Simulation summary

ordered In0.5Sc0.5N (space group R3m, rhombohedral)
functional: PET-OMat-S (machine-learned potential)
bulk modulus: 127 GPa